Compound & System & Functional & Remark & Elastic constant C44 [GPa] & Elastic constant C55 [GPa] & Elastic constant C66 [GPa] \\
\hline
aluminum-doped HfO$_{2}$ in the polar Pca2_1 phase, Al on 12.5% of cation sites with compensating V_O on 3.12% of O sites & unstressed, one Hf$_{28}$Al$_{4}$O$_{62}$ special quasi-random structure, single-domain, long axis labelled 1, positive 3 along the polarization relative to the fluorite parent phase & r²SCAN & not checked against measurements; a more distorted form of the stress-free polar phase is lower & 84 & 32 & 89 \\
lanthanum-doped Hf$_{0.5}$Zr$_{0.5}$O$_{2}$ in the polar Pca2_1 phase, La on 6.25% of cation sites with compensating V_O on 1.56% of O sites & film orientation (111), biaxial strain -3%, alloy model: one Hf$_{15}$Zr$_{15}$La$_{2}$O$_{63}$ SQS, domain state: single, tensor axes: 1 = long axis, 3 = P direction from the fluorite reference & LDA & not checked against measurements & 75 & 75 & 109 \\
cation-codoped polar orthorhombic ZrO$_{2}$ containing La (6.25% of cation sites) and Nb (6.25% of cation sites) & unstressed, one Zr$_{28}$La$_{2}$Nb$_{2}$O$_{64}$ special quasi-random structure, single-domain, long axis labelled 1, positive 3 along the polarization relative to the fluorite parent phase & PBEsol & not checked against measurements & 76 & 75 & 109 \\
magnesium-doped Hf$_{0.5}$Zr$_{0.5}$O$_{2}$ in the polar Pca2_1 phase, Mg on 3.12% of cation sites with compensating V_O on 1.56% of O sites & film orientation (111), biaxial strain +3%, alloy model: one Zr$_{16}$Hf$_{15}$MgO$_{63}$ SQS, domain state: single, tensor axes: 1 = long axis, 3 = P direction from the fluorite reference & LDA & not checked against measurements & 71 & 49 & 90 \\
magnesium-doped ZrO$_{2}$ in the polar Pca2_1 phase, Mg on 3.12% of cation sites with compensating V_O on 1.56% of O sites & film orientation (001), biaxial strain -1%, alloy model: one Zr$_{31}$MgO$_{63}$ SQS, domain state: single, tensor axes: 1 = long axis, 3 = P direction from the fluorite reference & PBEsol & not checked against measurements & 77 & 81 & 118 \\
barium-doped HfO$_{2}$ in the polar Pca2_1 phase, Ba on 6.25% of cation sites with compensating V_O on 3.12% of O sites & film orientation (001), biaxial strain 0%, alloy model: one Hf$_{30}$Ba$_{2}$O$_{62}$ SQS, domain state: single, tensor axes: 1 = long axis, 3 = P direction from the fluorite reference & PBEsol & not checked against measurements & 85 & 77 & 104 \\
polar orthorhombic (Pca21) ZrO2 with Si on 3.12% of the cation sites & stress-free, one quasi-random Zr31SiO64 cell, single domain, axis 1 the long one and 3 along the polarization as counted from fluorite & r²SCAN & not checked against measurements & 78 & 64 & 105 \\
polar orthorhombic (Pca21) Hf0.5Zr0.5O2 with Co on 3.12% of the cation sites and compensating vacancies on 1.56% of the O sites & stress-free, one quasi-random Zr16Hf15CoO63 cell, single domain, axis 1 the long one and 3 along the polarization as counted from fluorite & LDA & not checked against measurements; the gap is narrow, which makes responses unsure & 84 & 86 & 124 \\
polar orthorhombic (Pca21) Hf0.5Zr0.5O2 with Ga on 12.5% of the cation sites and compensating vacancies on 3.12% of the O sites & (111) film at +2% biaxial strain, one quasi-random Hf14Zr14Ga4O62 cell, single domain, axis 1 the long one and 3 along the polarization as counted from fluorite & r2SCAN+rVV10 & not checked against measurements; the polar phase is strongly distorted & 60 & 41 & 61 \\
polar orthorhombic (Pca21) ZrO2 with Ti on 3.12% of the cation sites & stress-free, one quasi-random Zr31TiO64 cell, single domain, axis 1 the long one and 3 along the polarization as counted from fluorite & r2SCAN+rVV10 & not checked against measurements & 86 & 84 & 124 \\
yttrium-doped ZrO$_{2}$ in the polar Pca2_1 phase, Y on 18.8% of cation sites with compensating V_O on 4.69% of O sites & unstressed, one Zr$_{26}$Y$_{6}$O$_{61}$ special quasi-random structure, single-domain, long axis labelled 1, positive 3 along the polarization relative to the fluorite parent phase & PBEsol & not checked against measurements; the polar phase is strongly distorted; a more distorted form of the stress-free polar phase is lower & 60 & 53 & 71 \\
cation-codoped polar orthorhombic Hf$_{0.5}$Zr$_{0.5}$O$_{2}$ containing Lu (12.5% of cation sites) and Nb (12.5% of cation sites) & unstressed, one Hf$_{12}$Zr$_{12}$Lu$_{4}$Nb$_{4}$O$_{64}$ special quasi-random structure, single-domain, long axis labelled 1, positive 3 along the polarization relative to the fluorite parent phase & r2SCAN+rVV10 & not checked against measurements & 88 & 87 & 127 \\
gadolinium-doped ZrO$_{2}$ in the polar Pca2_1 phase, Gd on 12.5% of cation sites with compensating V_O on 3.12% of O sites & unstressed, one Zr$_{28}$Gd$_{4}$O$_{62}$ special quasi-random structure, single-domain, long axis labelled 1, positive 3 along the polarization relative to the fluorite parent phase & r²SCAN & not checked against measurements; a more distorted form of the stress-free polar phase is lower & 69 & 63 & 94 \\
neodymium-doped HfO$_{2}$ in the polar Pca2_1 phase, Nd on 6.25% of cation sites with compensating V_O on 1.56% of O sites & unstressed, one Hf$_{30}$Nd$_{2}$O$_{63}$ special quasi-random structure, single-domain, long axis labelled 1, positive 3 along the polarization relative to the fluorite parent phase & r2SCAN+rVV10 & not checked against measurements & 92 & 85 & 122 \\
polar orthorhombic (space group No. 29) HfO$_{2}$ with Sc on 6.25% of cation sites, compensating V_O on 1.56% and uncompensated V_O on 3.12% of O sites & unstressed, one Hf$_{30}$Sc$_{2}$O$_{61}$ special quasi-random structure, single-domain, long axis labelled 1, positive 3 along the polarization relative to the fluorite parent phase & r²SCAN & not checked against measurements & 88 & 83 & 120 \\
calcium-doped HfO$_{2}$ in the polar Pca2_1 phase, Ca on 3.12% of cation sites with compensating V_O on 1.56% of O sites & film orientation (111), biaxial strain -1%, alloy model: one Hf$_{31}$CaO$_{63}$ SQS, domain state: single, tensor axes: 1 = long axis, 3 = P direction from the fluorite reference & r2SCAN+rVV10 & not checked against measurements & 95 & 95 & 133 \\
cation-codoped polar orthorhombic ZrO$_{2}$ containing Al (9.38% of cation sites) and V (9.38% of cation sites) & unstressed, one Zr$_{26}$Al$_{3}$V$_{3}$O$_{64}$ special quasi-random structure, single-domain, long axis labelled 1, positive 3 along the polarization relative to the fluorite parent phase & PBEsol & not checked against measurements & 64 & 46 & 66 \\
yttrium-doped ZrO$_{2}$ in the polar Pca2_1 phase, Y on 6.25% of cation sites with compensating V_O on 1.56% of O sites & film orientation (111), biaxial strain 0%, alloy model: one Zr$_{30}$Y$_{2}$O$_{63}$ SQS, domain state: single, tensor axes: 1 = long axis, 3 = P direction from the fluorite reference & r2SCAN+rVV10 & not checked against measurements & 81 & 77 & 111 \\
polar Pca2₁ phase of ZrO$_{2}$ with 6.25 cat.% Ce & film orientation (111), biaxial strain +2%, alloy model: one Zr$_{30}$Ce$_{2}$O$_{64}$ SQS, domain state: single, tensor axes: 1 = long axis, 3 = P direction from the fluorite reference & r²SCAN & not checked against measurements & 75 & 53 & 92 \\
polar orthorhombic (Pca21) HfO2 with Al on 3.12% of the cation sites and V on 3.12% of the cation sites & stress-free, one quasi-random Hf30AlVO64 cell, single domain, axis 1 the long one and 3 along the polarization as counted from fluorite & HSE06 & not checked against measurements & 84 & 66 & 110 \\
lanthanum-doped HfO$_{2}$ in the polar Pca2_1 phase, La on 6.25% of cation sites with compensating V_O on 1.56% of O sites & film orientation (001), biaxial strain -1%, alloy model: one Hf$_{30}$La$_{2}$O$_{63}$ SQS, domain state: single, tensor axes: 1 = long axis, 3 = P direction from the fluorite reference & r²SCAN & not checked against measurements & 93 & 86 & 124 \\
polar orthorhombic (space group No. 29) ZrO$_{2}$ with Ca on 3.12% of cation sites, compensating V_O on 1.56% and uncompensated V_O on 1.56% of O sites & unstressed, one Zr$_{31}$CaO$_{62}$ special quasi-random structure, single-domain, long axis labelled 1, positive 3 along the polarization relative to the fluorite parent phase & r2SCAN+rVV10 & not checked against measurements & 81 & 79 & 110 \\
gadolinium- and silicon-doped Pca2_1 HfO$_{2}$ with the two dopants on 6.25% and 3.12% of the cation sites respectively and 1.56% of the O sites vacant for charge compensation & unstressed, one Hf$_{29}$Gd$_{2}$SiO$_{63}$ special quasi-random structure, single-domain, long axis labelled 1, positive 3 along the polarization relative to the fluorite parent phase & PBEsol & not checked against measurements & 73 & 70 & 109 \\
yttrium-doped Hf$_{0.5}$Zr$_{0.5}$O$_{2}$ in the polar Pca2_1 phase, Y on 6.25% of cation sites with compensating V_O on 1.56% of O sites & unstressed, one Hf$_{15}$Zr$_{15}$Y$_{2}$O$_{63}$ special quasi-random structure, single-domain, long axis labelled 1, positive 3 along the polarization relative to the fluorite parent phase & HSE06 & not checked against measurements & 88 & 76 & 114 \\